Computed values

At the DFT (r2SCAN) level, Hf7TiC6N2 in Cm shows a density of states within about 0.4 eV of the Fermi level of 0.142 states/eV per atom.
At the N12 level, RuRh<sub>4</sub> in C2/m shows a density of states within about 0.4 eV of the Fermi level of 1.291 states/eV per atom.
According to DFT (r2SCAN), a Ni substitutional on Ir in Ir<sub>2</sub>Rh<sub>7</sub> in P-31m (1-in-6 replacement) has a density of states within about 0.4 eV of the Fermi level of 1.285 states/eV per atom.
At the vdW-DF-cx level, Au5In3 in Cmcm shows a density of states within about 0.4 eV of the Fermi level of 0.324 states/eV per atom.
At the HSE12s level, a Pt substitutional on Pd (13-fold site) in La<sub>2</sub>Rh<sub>2</sub>Pd<sub>4</sub>B in P4/mmm (1-in-16 replacement) (remark: doubtful) shows a density of states within about 0.4 eV of the Fermi level of 0.146 states/eV per atom.
At the mBEEF level, Ta4PdIr11 in Ama2 (far pair) shows a density of states within about 0.4 eV of the Fermi level of 0.386 states/eV per atom.
At the HISS level, a neutral Zr-on-Ni antisite defect in ZrNi<sub>2</sub>Cu in I4/mmm (calculated in a cell of 32 atoms) shows a density of states within about 0.4 eV of the Fermi level of 0.346 states/eV per atom.
At the DFT (PBEsol) level, a neutral As-on-S antisite defect in USAs in P4/nmm (calculated in a cell of 24 atoms) shows a density of states within about 0.4 eV of the Fermi level of 1.627 states/eV per atom, a spin polarisation near the Fermi level of 69.95 %, a net spin moment of the cell of 17.17 μB and a largest spin moment on one atom of 1.877 μB.
According to DFT (r2SCAN), Ag substituting for Cu (next to 9 Cu and 3 Ni) in CoNi3Cu3 in R3m (16.7% Ag) has a density of states within about 0.4 eV of the Fermi level of 0.791 states/eV per atom, a spin polarisation near the Fermi level of -63.97 %, a net spin moment of the cell of 8.073 μB and a largest spin moment on one atom of 1.985 μB.
At the MS-B86bl level, Ti<sub>5</sub>V<sub>3</sub>C<sub>4</sub> in Cm shows a density of states within about 0.4 eV of the Fermi level of 0.700 states/eV per atom.
At the DFT (r2SCAN) level, a Sn substitutional on Al in Cr<sub>3</sub>Al in Pm-3n (1-in-8 replacement) shows a density of states within about 0.4 eV of the Fermi level of 0.665 states/eV per atom.
According to DFT (r2SCAN), a Zr substitutional on Ca in CaYS<sub>2</sub> in P6<sub>3</sub>/mmc (1-in-8 replacement) (remark: doubtful: the average over energy may be far from the value at the Fermi level itself, and can even change the other way) has a density of states within about 0.4 eV of the Fermi level of 0.351 states/eV per atom.
At the DFT (r2SCAN) level, a neutral Zr-on-Sc antisite in ScHfZr6 in Amm2 (32-atom cell) shows a density of states within about 0.4 eV of the Fermi level of 0.875 states/eV per atom.
According to r2SCAN+rVV10, Mg<sub>2</sub>Ge (dimagnesium germanide) in P31m has a density of states within about 0.4 eV of the Fermi level of 0.194 states/eV per atom.
At the r2SCAN+rVV10 level, Ta<sub>2</sub>Si (ditantalum silicide) in I4/mcm shows a density of states within about 0.4 eV of the Fermi level of 0.539 states/eV per atom.
At the DFT (PBEsol) level, a neutral Mg vacancy defect in Mg<sub>2</sub>InN in R-3m (calculated in a cell of 28 atoms) (remark: doubtful) shows a density of states within about 0.4 eV of the Fermi level of 0.260 states/eV per atom.